| Compound | Symmetry | Method | Theoretical band gap [eV] |
|---|---|---|---|
| trigonal CdSn2Se3 | #164 | HSE06 | 0.3 |